First-principles data

Task: estimate the MACE-MPA-0+D3(BJ) (machine-learned potential) result for As4O3S3 (C2, no. 5).
Answer: bulk modulus 22 GPa

Q: What does GGA-PBE give for ordered MgS0.5Se0.5 (P-4m2, no. 115)?
A: The bulk modulus is 50 GPa.